First-principles data

- reaction IrCp(CO)2(g) + 2 H2O(g) → Ir(s) + 3/4 CpH(g) + 3/4 CO2(g) + 5/2 CO(g) + 9/4 H2(g): CCSD(T) with measured sublimation enthalpies ΔH_r at 298 K 2.03 eV
- LaMgSi2 in I41/amd, r2SCAN structure: PBEsol + Boltzmann transport with a constant relaxation time (remark: the same calculation in r2SCAN missed its lab check on Hall coefficients for a constant mean free path; so anisotropic that a polycrystal's value can lie far from the mean) weak-field ordinary Hall coefficient at 295 K with the magnetic field along the a axis -3.96 ×10⁻¹⁰ m³/C, low-field ordinary Hall coefficient R_H at 295 K for B ∥ c -6.14 ×10⁻¹⁰ m³/C, ordinary R_H at 295 K (low-field limit, directional average, negative if electron-like) -4.69 ×10⁻¹⁰ m³/C
- gaseous AlBr3, name: aluminium tribromide: ωB97X-D3(BJ) Al Hirshfeld charge 0.45 e, Hirshfeld charge per Br atom -0.15 e
- aqueous conversion of [Zn(CH2N5)(OH)(H2O)2] (distorted tetrahedral, singlet, ligand bound by 1 ring N) to [Zn(CH3N5)(OH)2(H2O)] (tetrahedral, singlet, ligand bound by 1 ring N, protonated at ring N), balanced by liquid water; ligand, in any protonation state: 5-aminotetrazolate: ωB97M-V/SMD//B3LYP-D4 with no outer waters (remark: not checked against measurements) change in standard Gibbs free energy at 25 °C 15.3 kJ mol⁻¹
- hcp Ru(0001) roughened by 0.75 monolayer of its own atoms on random lattice sites, averaged over 2 configurations, surface cell area 101 Å²: r2SCAN (remark: not checked against measurements) k∥-conserving fraction of electron reflection 0.26, fraction of electrons undergoing interband reflection 0.57
- gaseous (SiF3)2O, name: hexafluorodisiloxane: binary-encounter-Bethe (BEB) theory on Hartree-Fock orbitals with an ωB97M-V threshold (remark: not checked against measurements) total ionization cross section at an incident electron energy of 200 eV 9.51 Å², total ionization cross section at an incident electron energy of 500 eV 6.42 Å², total ionization cross section at an incident electron energy of 1000 eV 4.12 Å²
- gaseous SbFCl, name: chlorofluoroantimony: r2SCAN-D4//ωB97X-D3(BJ) (remark: not checked against measurements; a ground state's spin is unsure) adiabatic electron affinity EA_ad 1.51 eV, E(neutral) − E(anion) at the anion's equilibrium geometry 1.61 eV
- surface reaction SiCl3CH2CHCH2* → SiCl2CH2CHCH2* + Cl* on the Si-terminated IrSi(011) surface (axes b < a < c): rev-vdW-DF2 breaking Si-Cl bond distance at the TS 2.21 Å, magnitude of the imaginary frequency at the transition state in the rigid-slab approximation 85 cm-1, net adsorbate charge at the transition state from Bader analysis -0.93 e, ΔZPE‡ (forward) -0.02 eV
- pristine anatase TiO2(101), Cl atom (bonded to Ti of the surface) of reacted SiMe3Cl (split into C3H9Si (on O) and Cl (on Ti)), coverage 0.86 × 10¹⁴ cm⁻²: PBEsol ΔSCF on r2SCAN+rVV10 geometries (remark: its lab check passed, but had no case like this; other products may be lower) Cl 2p3/2 core ionization energy (relative to the vacuum level of the surface with no adsorbate, calibrated using one experimental peak) 203.22 eV
- amorphous SiCN:H with a hydrogen content of 39 at.% (simulation cell Si36N22C28H54), one H2 molecule, one simulation cell's bottleneck, Si13C10N3 ring, centered 1.99 Å from the closest atom of the pristine glass, closest contact H···H = 2.13 Å: r2SCAN+rVV10 (remark: not checked against measurements; the glass is a bond-switching model) permeation barrier (highest point on the lowest-barrier path through the glass, relative to the free gas) 0.21 eV, percolation barrier for diffusion through the glass, measured from the deepest site 0.34 eV, ZPE-corrected minus uncorrected permeation barrier 0.08 eV
- hexagonal BaPtSb in P-6m2, r²SCAN geometry: PBEsol (remark: without dispersion, so weakly bound layers or chains may lie too far apart) G/A (ballistic) across (0001) 0.170 ×10¹⁵ S/m², G/A (ballistic) across (10-10) 0.491 ×10¹⁵ S/m², G/A (ballistic) across (11-20) 0.505 ×10¹⁵ S/m², G/A (ballistic) across (10-11) 0.413 ×10¹⁵ S/m²
- a Si dangling bond (backed by two Si and one O) near the interface of HfO2 on Si(001), 0.4 Å into the Si from interface 1, the upper (001) face of Si against HfO2, total charge 0, reaction: Si• + HF → Si-F + H: HISS (remark: one path at one site in one model; the released atom ends up bonded, not free; an end point may not be fully relaxed; the path dips below its start; the reactants have a lower arrangement; not checked against measurements) relative energy of the initial state (zero: separated neutral dangling bond and HF gas molecule) 0.11 eV